Calculated properties

[r2SCAN+rVV10 with HSE06 band edges] 3R-MoS₂ [R3m, No. 160], Sn on the S site, at the 3a Wyckoff position, CN = 3 (Mo), d_avg = 2.40 Å, growth conditions most favourable for incorporation, Δμ(Sn) = 0 eV, Δμ(S) = -1.49 eV, zero = pure element (remark: not converged with the cell's size; not checked against measurements): charge-state +1 formation energy (E_F at the VB maximum) = 1.53 eV, charge-state 0 formation energy (E_F at the VB maximum) = 1.67 eV, charge-state -1 formation energy (E_F at the VB maximum) = 2.28 eV, charge-state -2 formation energy (E_F at the VB maximum) = 3.24 eV, formation energy with the Fermi level at midgap = 1.56 eV
[transition-state theory on HSE06-D3(BJ)//r2SCAN+rVV10] Cu2O(100) with 5.6 bridging OH per nm² (a model of copper's native oxide), carrying the product of O-H* + Ru(PhEt)(Et-chd) → O-Ru(PhEt)(Et-chd·H)*, reaction Ru(PhEt)(Et-chd·H)* + H2 → RuH(PhEt)(Et-chd·H)* + H* (with that H on an atom that held the fragment), cell footprint 1.43 nm², gas pressure set to 10 Pa (remark: not checked against measurements; a by-product's leaving isn't counted; a lower path may exist; a product has no bond to the surface, and might desorb; other bonds change too; with estimated vibrations): common logarithm of the net per-site reaction rate in s⁻¹ at 150 °C, competition from other reactions ignored = -10.6, common logarithm of the net per-site reaction rate in s⁻¹ at 250 °C, competition from other reactions ignored = -7.8, common logarithm of the net per-site reaction rate in s⁻¹ at 350 °C, competition from other reactions ignored = -5.9, common logarithm of the net per-site reaction rate in s⁻¹ at 450 °C, competition from other reactions ignored = -4.5